Within PBEsol on r2SCAN+rVV10 geometries, a free-standing (-111) film of 6 cation layers cut from monoclinic (P21/c) ZrO2 (with 2 H2O taken up on each face, doped with 1 Si for Zr per 44 Å² cell, dopants in the second cation layer) (remark: not checked against measurements) is found to have a Si incorporation energy with uptake of α-cristobalite SiO2 and release of monoclinic ZrO2 of 1.497 eV per Si.
an unsupported 6-cation-layer HfO2 (001) slab cleaved from the antipolar Pbca phase (indexed to 10.0 Å × 5.2 Å × 5.0 Å, uncovered surfaces, 1 Si for Hf per 52 Å² of cell area, dopants mid-slab) was studied in LDA on r2SCAN+rVV10 geometries (remark: not checked against measurements), where its Si incorporation energy with uptake of α-cristobalite SiO2 and release of monoclinic HfO2 equals 2.043 eV per Si and its absolute value of the change in the vacuum potential jump on dopant incorporation equals 0.09 eV.